Calculated properties

hybrid DFT (HSE06) gives a vacant Si site near the interface of SiO2 on 4H-SiC(1-100) (1.1 Å into the 4H-SiC from interface 2, at a site bonded to 3 C + 1 O) (remark: one site in one model; a metastable level; includes a wider rearrangement of the stack; its rebonding leaves an atom further out short of a bond; a broken-symmetry spin state; this method missed its lab check) an E(-1/-2) − E_V in terms of the 4H-SiC valence band edge of 2.27 eV, a -1/-2 defect level measured down from the conduction-band bottom of 4H-SiC of 0.87 eV, a (-1/-2) charge transition level above the VBM of amorphous SiO2 of 4.77 eV and a conduction band minimum of amorphous SiO2 minus the (-1/-2) charge transition level of 2.71 eV.